The reaction BCl3 → BCl2* + Cl* (opening one of the surface's Si-O bonds) on dried amorphous SiO2 with 1.4 × 10¹⁴ free OH/cm² and strained, exposed surface Si (slab cell with a surface area of 1.45 nm²) was studied in r2SCAN+rVV10 (remark: one patch of a glass that a learned potential made; the slab has a lower form), where its B–O separation at the saddle point for the bond that forms equals 2.24 Å, its Cl–Si separation at the saddle point for the bond that forms equals 2.90 Å, its d_TS(B–Cl) of the bond cleaved in the reaction equals 1.78 Å, its d_TS(O–Si) of the bond cleaved in the reaction equals 1.72 Å, its lower limit on the imaginary-mode wavenumber at the TS equals 139 cm^-1 and its ZPE(TS) − ZPE(separated reactants) equals -0.01 eV.